Computed values

- Co2ThPaO8 (space group I-4m2): HSE06 calculated band gap 2.08 eV
- In₄Cl₃F (space group No. 31): r2SCAN+rVV10 E_hull 46 meV atom⁻¹, cohesion energy 3.11 eV/atom, mass density 4.56 g/cm³
- Ru₂Re(NH₃)₁₀Cl₁₀ (space group No. 12): r2SCAN+rVV10 4d-projected electron count per Ru site in the occupied bands 6.5, occupied Ru 4d band centre relative to the VBM -1.92 eV, 5d-projected electron count per Re site in the occupied bands 4.9, occupied Re 5d band centre relative to the VBM -3.68 eV, 2p-projected electron count per N site in the occupied bands 4.2, occupied N 2p band centre relative to the VBM -6.81 eV
- Ti₃Mo₂Al (space group No. 123): r2SCAN shear modulus 37.6 GPa, Young's modulus 104 GPa, ν 0.39, mass density 6.27 g/cm³, inverse volume compressibility 151 GPa, universal anisotropy 1.9
- Zr3CdH (space group Pm-3m): r2SCAN 4d-projected electron count per Zr site in the occupied bands 3.3, occupied Zr 4d band centre relative to E_F -1.38 eV, 4d-projected electron count per Cd site in the occupied bands 9.9, occupied Cd 4d band centre relative to E_F -8.50 eV, 1s-projected electron count per H site in the occupied bands 1.1, occupied H 1s band centre relative to E_F -6.55 eV
- Au₃SiBi (space group No. 74): r2SCAN density of states at the Fermi level 0.27 per eV per atom
- TiPd₂Pt (space group No. 63): r2SCAN 3d-projected electron count per Ti site in the occupied bands 2.7, occupied Ti 3d band centre relative to E_F -2.77 eV, 4d-projected electron count per Pd site in the occupied bands 9.3, occupied Pd 4d band centre relative to E_F -3.46 eV, 5d-projected electron count per Pt site in the occupied bands 9.0, occupied Pt 5d band centre relative to E_F -3.73 eV
- Cs₂RbPO₄ (space group No. 44): r2SCAN shifted to the HSE06 gap long-wavelength index of refraction 1.62, electronic dielectric constant 2.62, index of refraction n for 589 nm light 1.63, double refraction at long wavelengths 0.012, optical anisotropy Δn (589 nm) 0.014, Abbe number V_d 57
- RbP (space group No. 62): r2SCAN+rVV10 reflectivity for light of wavelength 450 nm 14 %, reflectivity for light of wavelength 550 nm 21 %, reflectivity for light of wavelength 633 nm 24 %, reflectivity for light of wavelength 650 nm 27 %
- Sr₃GeN₃ (space group No. 148): GW (G0W0 from r2SCAN) calculated minimum direct energy gap 1.23 eV, spectral weight of the quasiparticle peak at the VBM 0.73, quasiparticle weight at the conduction band minimum 0.74, calculated E_g^SOC 0.94 eV, calculated minimum direct band gap with spin-orbit coupling 1.23 eV
- ScZrNi₂Al₄ (space group No. 38): r2SCAN (remark: metallic, and in good metals electrons carry most of the heat) electronic thermal conductivity from the Wiedemann–Franz law at room temperature 40 W/m-K, bulk modulus divided by modulus of rigidity 1.51, longitudinal sound velocity 7.05 km/s, v_t 4.18 km/s, average elastic wave velocity v_m 4.63 km/s, Debye temperature θ_D 551 K, theoretical minimum κ_L 1.4 W/m-K
- Y₃Ag₂Al₃ (space group No. 63): r2SCAN shear modulus 42.1 GPa, Young's modulus 107 GPa, ν 0.27, mass density 5.21 g/cm³, inverse volume compressibility 76.7 GPa, universal anisotropy 0.11